We ran GGA-PBEsol on trigonal Ba2ZnH6 (P-3m1) and found that its static ε_r is 15.6.

We ran GGA-PBEsol on BaPH (R3m) and found that its CBM effective mass is 0.42 m₀.